Calculated properties

| Compound | Symmetry | Theory | Result |
|---|---|---|---|
| NaTbSeS | R3m, no. 160 | r2SCAN shifted to the HSE06 gap | index of refraction at 589 nm for light polarized perpendicular to the c-axis 2.48; refractive index at 589 nm for light polarized along c 2.31 |
| Rb2Sr(CO3)2 | R-3m, no. 166 | r2SCAN shifted to the HSE06 gap | index of refraction at 589 nm for light polarized perpendicular to the c-axis 1.64; refractive index at 589 nm for light polarized along c 1.50 |
| Tl6SeS2 | P31m, no. 157 | r2SCAN+rVV10 shifted to the HSE06 gap | index of refraction at 589 nm for light polarized perpendicular to the c-axis 4.32; refractive index at 589 nm for light polarized along c 5.07 |
| Cs6GaSb3 | P21/m | r2SCAN+rVV10 shifted to the HSE06 gap | n(589 nm) at 5° from c 3.04; RI at 589 nm (along b) 2.94; principal refractive index at 589 nm (axis close to the bc-plane normal) 3.68 |
| Sr2H3Br | P-3m1, no. 164 | r2SCAN shifted to the HSE06 gap | index of refraction at 589 nm for light polarized perpendicular to the c-axis 2.05; refractive index at 589 nm for light polarized along c 1.98 |
| RbAgZnTe2 | Cmme, no. 67 | r2SCAN+rVV10 shifted to the HSE06 gap | refractive index along the a axis at 589 nm 2.72; RI at 589 nm (along b) 2.59; refractive index at 589 nm for light polarized along c 2.75 |
| Sr2CaCl6 | P4_2/mnm, no. 136 | r2SCAN+rVV10 shifted to the HSE06 gap | index of refraction at 589 nm for light polarized perpendicular to the c-axis 1.63; refractive index at 589 nm for light polarized along c 1.66 |
| Bi4B6O15 | C2/c | r2SCAN shifted to the HSE06 gap + SOC | n(589 nm) at 46° from c 2.24; RI at 589 nm (along b) 2.25; refractive index at 589 nm for light polarized at 38° to a 2.26 |
| Rb3Pr2SmO6 | C2/m, no. 12 | r2SCAN shifted to the HSE06 gap | index of refraction at 589 nm for light polarized perpendicular to the ab-plane 1.83; refractive index along the a axis at 589 nm 1.92; RI at 589 nm (along b) 1.92 |
| Li2MnO2 | P-3m1, no. 164 | r2SCAN+U shifted to the HSE06 gap | index of refraction at 589 nm for light polarized perpendicular to the c-axis 1.85; refractive index at 589 nm for light polarized along c 1.86 |
| NaFe(SO4)F·2H2O | P2_1/m, no. 11 | r2SCAN+U shifted to the HSE06 gap | refractive index at 589 nm for light polarized at 36° to a 1.56; RI at 589 nm (along b) 1.57; n(589 nm) at 12° from c 1.57 |
| Al3H7S | P3m1 | r2SCAN+rVV10 shifted to the HSE06 gap | index of refraction at 589 nm for light polarized perpendicular to the c-axis 1.93; refractive index at 589 nm for light polarized along c 1.80 |
| PrSi2P6 | Cmc2_1, no. 36 | r2SCAN shifted to the HSE06 gap | refractive index along the a axis at 589 nm 3.86; RI at 589 nm (along b) 4.09; refractive index at 589 nm for light polarized along c 3.80 |
| Na2(SH)(SeH) | Pmc21 | r2SCAN shifted to the HSE06 gap | refractive index along the a axis at 589 nm 1.69; RI at 589 nm (along b) 1.70; refractive index at 589 nm for light polarized along c 1.68 |
| Cs4InSbCl12 | P4/mmm, no. 123 | r2SCAN+rVV10 shifted to the HSE06 gap | index of refraction at 589 nm for light polarized perpendicular to the c-axis 1.84; refractive index at 589 nm for light polarized along c 1.86 |
| Rb2BaFeO4 | I-4, no. 82 | r2SCAN+U shifted to the HSE06 gap | index of refraction at 589 nm for light polarized perpendicular to the c-axis 2.02; refractive index at 589 nm for light polarized along c 1.78 |
| Ag2TaV2S6 | P-1, no. 2 | r2SCAN shifted to the HSE06 gap | n(589 nm) at 17° from the b axis 3.19; n(589 nm) at 46° from c 2.85; refractive index at 589 nm for light polarized at 40° to a 4.02 |
| CuAsO4 | C2/m | r2SCAN+rVV10 shifted to the HSE06 gap | refractive index at 589 nm for light polarized at 18° to a 1.84; RI at 589 nm (along b) 3.06; n(589 nm) at 17° from c 3.11 |
| CrUMoO6 | P-31c, no. 163 | r2SCAN+U shifted to the HSE06 gap | index of refraction at 589 nm for light polarized perpendicular to the c-axis 2.99; refractive index at 589 nm for light polarized along c 2.73 |
| PaOS | P4/nmm | r2SCAN shifted to the HSE06 gap | index of refraction at 589 nm for light polarized perpendicular to the c-axis 1.91; refractive index at 589 nm for light polarized along c 2.40 |
| MgMnB2O5 | P-1 | r2SCAN+U shifted to the HSE06 gap | refractive index at 589 nm for light polarized at 34° to a 1.66; n(589 nm) at 39° from the b axis 1.72; n(589 nm) at 43° from c 1.74 |
| Sr3Fe3N5 | P-1 | r2SCAN shifted to the HSE06 gap | n(589 nm) at 24° from the b axis 3.14; refractive index at 589 nm for light polarized at 40° to a 3.40; n(589 nm) at 17° from c 3.59 |
| LaBiV2O8 | I-4m2, no. 119 | r2SCAN shifted to the HSE06 gap | index of refraction at 589 nm for light polarized perpendicular to the c-axis 2.13; refractive index at 589 nm for light polarized along c 2.35 |
| MgGeTeO6 | P-31c | r2SCAN shifted to the HSE06 gap | index of refraction at 589 nm for light polarized perpendicular to the c-axis 1.89; refractive index at 589 nm for light polarized along c 1.81 |
| NiF3 | P2/m | r2SCAN+U+rVV10 shifted to the HSE06 gap | index of refraction at 589 nm for light polarized perpendicular to the ab-plane 1.39; RI at 589 nm (along b) 1.44; refractive index along the a axis at 589 nm 1.53 |
| SrYCuSeS2 | Cmcm, no. 63 | r2SCAN shifted to the HSE06 gap | refractive index along the a axis at 589 nm 2.60; RI at 589 nm (along b) 2.51; refractive index at 589 nm for light polarized along c 2.62 |
| Rb4CePu3S8 | R-3m, no. 166 | r2SCAN+rVV10 shifted to the HSE06 gap | index of refraction at 589 nm for light polarized perpendicular to the c-axis 2.35; refractive index at 589 nm for light polarized along c 2.04 |
| Ga2SiF6 | Pnnm | r2SCAN shifted to the HSE06 gap | refractive index along the a axis at 589 nm 1.60; RI at 589 nm (along b) 1.68; refractive index at 589 nm for light polarized along c 1.61 |
| Na3Bi2ScTe6 | C2/m, no. 12 | r2SCAN+rVV10 shifted to the HSE06 gap | index of refraction at 589 nm for light polarized perpendicular to the ab-plane 3.41; refractive index along the a axis at 589 nm 4.58; RI at 589 nm (along b) 4.63 |
| La2I3Cl3 | P-6, no. 174 | r2SCAN+rVV10 shifted to the HSE06 gap | index of refraction at 589 nm for light polarized perpendicular to the c-axis 2.21; refractive index at 589 nm for light polarized along c 2.22 |
| C16H12F3NO4 | P-1 | r2SCAN+rVV10 shifted to the HSE06 gap | refractive index at 589 nm for light polarized at 26° to a 1.55; n(589 nm) at 41° from the b axis 1.86; n(589 nm) at 31° from c 2.56 |
| Cs2KLiSe2 | Ibam | r2SCAN+rVV10 shifted to the HSE06 gap | refractive index along the a axis at 589 nm 2.09; RI at 589 nm (along b) 2.08; refractive index at 589 nm for light polarized along c 2.07 |